First-principles data

GGA-PBEsol gives the (11-20) surface of MgPbO3 (R3c) (5.4 Å film) an electron affinity of 5.92 eV. HSE predicts that Al2 Ga1 P3(112̄0) (#156) (5.8 Å thick film) has an electron affinity of 4.95 eV. HSE06@PBE gives a (0001) slab of quartz (SiO₂) (#154) (9.1 Å thick film) an electron affinity of 4.10 eV. As measured, SiO2 (amorphous) has an electron affinity of 0.9 eV (298 K). GGA-PBE predicts that alpha-Ga₂O₃(0001) (4.5 Å thick film) has an electron affinity of 3.96 eV. In experiments on Ga2O3 (C2/m), the electron affinity is 4 eV. GGA-PBEsol predicts that ordered In₀.₅Al₀.₅Sb(112̄0) (#160) (6.7 Å thick film) has an electron affinity of 4.74 eV. PBE+D3(BJ) gives a 2D form of ordered WSe₀.₅Te₁.₅ (#6) (1L) (remark: doubtful) an electron affinity of 4.38 eV. GGA-PBEsol gives tetragonal rutile SnO₂(110) (10.1 Å thick film) an electron affinity of 6.47 eV. In experiments on SnO2 (P42/mnm), the electron affinity is 4.8 eV. revPBE+D3 predicts that wurtzite ZnS(101̄0) (#186) (6.5 Å thick film) has an electron affinity of 3.15 eV. As measured, ZnS (phase not stated) has an electron affinity of 3.8 eV.